{"formula": "wurtzite GaN co-doped with Ca (12.5% of cation sites) and Ti (12.5% of cation sites)", "case": "stress-free, one quasi-random Ga36Ca6Ti6N48 cell", "xc": "r²SCAN", "remark": "not checked against measurements", "c-axis longitudinal speed of sound under open-circuit conditions [km/s]": 7.31}
{"formula": "wurtzite AlN doped with 16.7% Sc on the cation sites", "case": "(0001) film at -3% biaxial strain, one quasi-random Al40Sc8N48 cell", "xc": "r²SCAN", "remark": "not checked against measurements", "c-axis longitudinal speed of sound under open-circuit conditions [km/s]": 10.59}
{"formula": "wurtzite GaN doped with 50% Er on the cation sites", "case": "stress-free, one quasi-random Ga24Er24N48 cell", "xc": "r²SCAN", "remark": "not checked against measurements", "c-axis longitudinal speed of sound under open-circuit conditions [km/s]": 5.15}
{"formula": "wz-AlN with La on 8.33% of all cation sites, ordered into alternate cation layers along c", "case": "stress-free, Al44La4N48 cell", "xc": "LDA", "c-axis longitudinal speed of sound under open-circuit conditions [km/s]": 9.83}